Simulation summary

α-cristobalite SiO2(101) with 4.9 single Si-OH groups per nm², etch step (*O)3Si(OH) + COF2(g) → (*O)3SiF + COF(OH)(g) (COF2 replacing OH), A = 1.63 nm² per surface cell by r2SCAN+rVV10 -> Bader charge of the reacting Si atom at the transition state 3.37 e, Bader charge of the reacting O atom at the transition state -1.30 e, Bader charge of the reacting C atom at the transition state 2.33 e, Bader charge of the reacting F atom at the transition state -0.66 e